{"compound": "carbon", "space_group": "Fd3̄m", "system": "substitutional Ba impurity (BaC), charge -2, no free-carrier scattering", "method": "r2SCAN + T-matrix and Boltzmann transport", "remark": "this method missed its lab check on dopants that give free carriers", "kL (300 K, defect conc. 1e17 cm⁻³) [W/(m·K)]": 2310, "phononic thermal conductivity at room temperature with 1 × 10¹⁸ defects per cubic centimeter [W/(m·K)]": 2130, "κL at room temperature with 1 × 10¹⁹ defects/cm³ [W/(m·K)]": 1330, "lattice thermal conductivity (LTC) with 1 × 10^20 defects/cm^3 at room temperature [W/(m·K)]": 372}
{"compound": "indium gallium zinc oxide", "space_group": "R3m", "system": "Sb at the Zn position (SbZn), ordered model, charge +2, 1 unpaired electron, no free-carrier scattering, 1e20 defects/cm³, averaged over directions", "method": "r2SCAN + T-matrix and Boltzmann transport", "remark": "this method missed its lab check on dopants that give free carriers; the defect's scattering is probably a little low; leaves out scattering by the defect's spin or reorientation; the real, disordered material conducts heat much less well", "lattice thermal conductivity at room temperature with a boundary scattering length of 20 nm [W/(m·K)]": 4.47, "lattice thermal conductivity at room temperature with a boundary scattering length of 100 nm [W/(m·K)]": 6.51, "lattice thermal conductivity at room temperature with a boundary scattering length of 1000 nm [W/(m·K)]": 8.86}
{"compound": "4H-silicon carbide", "system": "Gd at the C position (GdC), 4H polytype, quasi-cubic (k) C site, charge +2, 1 unpaired electron, Gd relaxed off the site, no free-carrier scattering, 1e20 defects/cm³, averaged over directions", "method": "PBEsol (partly with r2SCAN force constants) + T-matrix and Boltzmann transport", "remark": "the same calculation in r2SCAN missed its lab check on dopants that give free carriers; the defect's scattering is probably a little low; leaves out scattering by the defect's spin or reorientation; may not be converged in the phonon mesh; from a small supercell, whose images affect the defect strongly; rough, as its distortion may be an artifact of one k-point", "lattice thermal conductivity at room temperature with a boundary scattering length of 20 nm [W/(m·K)]": 19.3, "lattice thermal conductivity at room temperature with a boundary scattering length of 100 nm [W/(m·K)]": 33.3, "lattice thermal conductivity at room temperature with a boundary scattering length of 1000 nm [W/(m·K)]": 44.5}
{"compound": "beta-silicon nitride", "system": "P at the N position (PN), 6h N site, charge -2, P relaxed off the site, no free-carrier scattering, 1e20 defects/cm³", "method": "r2SCAN + T-matrix and Boltzmann transport", "remark": "this method missed its lab check on dopants that give free carriers; the defect's scattering is probably a little low; this method makes the pure crystal's conductivity far too high", "κL (⊥ c, 300 K) [W/(m·K)]": 67.6, "lattice contribution to the thermal conductivity in the c direction at room temperature [W/(m·K)]": 108}
{"compound": "ZnTe", "space_group": "F-43m", "system": "Ge on Te's site, charge -2, no free-carrier scattering, 1e20 defects/cm³", "method": "HSE06 (partly with r2SCAN force constants) + T-matrix and Boltzmann transport", "remark": "the same calculation in r2SCAN missed its lab check on dopants that give free carriers; the defect's scattering is probably a little low; the change in the bonds probably reaches beyond the atoms calculated", "lattice thermal conductivity at room temperature with defect scattering from force-constant changes only [W/(m·K)]": 14.2}
{"compound": "rutile tin dioxide", "space_group": "P4₂/mnm", "system": "Co at the Sn position (CoSn), neutral, 1 unpaired electron, 1e20 defects/cm³, averaged over directions", "method": "PBEsol (partly with r2SCAN force constants) + T-matrix and Boltzmann transport", "remark": "the same calculation in r2SCAN missed its lab check; leaves out scattering by the defect's spin or reorientation; sensitive to a small gap between the defect's levels", "κL (300 K, defect mass perturbation only) [W/(m·K)]": 35.2, "lattice thermal conductivity at room temperature with defect scattering from force-constant changes only [W/(m·K)]": 32.8}
{"compound": "zinc-blende InAs", "space_group": "F-43m", "system": "V on In's site, neutral, 2 unpaired electrons, 1e20 defects/cm³", "method": "r2SCAN + T-matrix and Boltzmann transport", "remark": "this method missed its lab check; leaves out scattering by the defect's spin or reorientation; the host's gap nearly or wholly closes in this functional", "κL (300 K, defect mass perturbation only) [W/(m·K)]": 20.7, "lattice thermal conductivity at room temperature with defect scattering from force-constant changes only [W/(m·K)]": 20.1}
{"compound": "zinc-blende boron nitride", "system": "Zr at the B position (ZrB), neutral, 1 unpaired electron, 1e20 defects/cm³", "method": "HSE06 (partly with r2SCAN force constants) + T-matrix and Boltzmann transport", "remark": "the same calculation in r2SCAN missed its lab check; leaves out scattering by the defect's spin or reorientation; from a small supercell, whose images affect the defect strongly; the force constants are rough", "lattice thermal conductivity at room temperature with a boundary scattering length of 20 nm [W/(m·K)]": 54.3, "lattice thermal conductivity at room temperature with a boundary scattering length of 100 nm [W/(m·K)]": 124, "lattice thermal conductivity at room temperature with a boundary scattering length of 1000 nm [W/(m·K)]": 197}